rhombohedral AuCu3(11-20) slab (R-3m, rhombohedral), 8.1 Å film; PBE; vacuum work function 4.34 eV
trigonal MgCd2Zn3O6 (P31m, trigonal); AM05; CBM effective mass 0.15 m0
Mg4CdSe5 (R3m), (11-20) surface, 4.3 Å film; PBE; surface energy 0.34 J m⁻²
orthorhombic HfWO4 (Cmmm, orthorhombic), Sn-on-W substitution (Sn_W), 1 in 4; PBEsol; a-axis lattice constant 6.780 angstrom; b-axis length 6.876 angstrom; lattice parameter c 3.108 angstrom; avg. dopant–NN distance (6 neighbors) 2.169 angstrom; ΔV/V (per-atom volumes) 2.078 %
monoclinic CuAl7 (C2/m, monoclinic), neutral missing Cu atom (V_Cu), 32-atom cell, Al-rich; SevenNet-l3i5 (machine-learned potential); formation enthalpy 0.52 eV
akimotoite (MgSiO3) (R-3, rhombohedral), (0001) slab, 18.3 Å film; PBE; ionization potential (IP) 5.14 eV
2H-SnS2 (P-3m1, trigonal), ultrathin sheet, 3 layers; PBE+D3(BJ); ionization potential (IP) 6.68 eV; vs expt.: SnS2 (P-3m1): ionisation energy 6.44 eV (single crystal, 300 K, slight surface contamination, possible band bending, XPS)
NaCl-type TlBr(001) slab, 6.8 Å film; PBE; electron affinity 2.46 eV
Se (Pbam), S substituting for Se, 1 in 32; PBE (remark: doubtful); density of electronic states g(E) within roughly 0.4 eV on either side of the Fermi level 0.436 states/eV per atom
monoclinic Al2B3As4P (Cm, monoclinic); PET-MAD-S 1.6+D3(BJ) (machine-learned potential); isotropic shear modulus μ (Hill approximation) 74.27 GPa; Young's modulus (Voigt–Reuss–Hill average) 179.2 GPa; largest normal-mode wavenumber at the simulation cell's Brillouin-zone center 663.2 1/cm; energy relative to the composition-weighted average of Al2B3P5 and Al2B3As5 in their Cm forms 16.04 meV atom⁻¹; ν_VRH 0.206; Vickers hardness H_V from an empirical formula 11.21 GPa
orthorhombic Hf5ZrNi3Pt3Ge6 (Pmm2, orthorhombic); PET-OMat-S (machine-learned potential); E_form -0.84 eV/atom
orthorhombic ordered Ba0.5Sr0.5Si6 (Amm2, orthorhombic); LDA; average distance d_avg from Ba to the 18 nearest atoms 3.400 angstrom
orthorhombic PbHfO3 (Pbam, orthorhombic), neutral missing Pb atom (V_Pb) (8-fold site), 40-atom cell; PBEsol (remark: doubtful: the moment doesn't fit the electron count, so bands are partly filled on this k-mesh); total magnetic moment per cell 0.651 Bohr magnetons; maximum local spin moment 0.061 Bohr magnetons
hexagonal PaPt3 (P63/mmc, hexagonal), Zr-on-Pa substitution (Zr_Pa), 1 in 6; r²SCAN; density of electronic states g(E) within roughly 0.4 eV on either side of the Fermi level 0.456 states/eV per atom
Hf3AlN (Cmcm), Cl substituting for N, 1 in 6; PBEsol; substitution energy 3.31 eV
L12-ordered Fe3Pt(111) slab, 8.6 Å film; LDA; density of electronic states g(E) within roughly 0.2 eV on either side of the Fermi level 1.323 states/eV per atom; near-E_F spin polarization -55.71 %; maximum local spin moment 2.784 Bohr magnetons